cochromite (Cr₂CoO₄) was studied in r2SCAN meta-GGA, where its formation enthalpy equals -2.13 eV per atom. When it is measured, the formation enthalpy is -1438 kJ/mol, or -2.1296 eV/atom (298 K).

SnCuCl₃ (space group R3c, rhombohedral) was studied in r²SCAN+rVV10, where its formation enthalpy equals -0.92 eV per atom.

CoNa₂O₃ (space group Cmc2₁, orthorhombic) was studied in HSE06 hybrid DFT, where its formation enthalpy equals -1.32 eV per atom.

HfLuO₂N (space group Pnma, orthorhombic) was studied in r²SCAN+rVV10, where its formation enthalpy equals -3.12 eV per atom.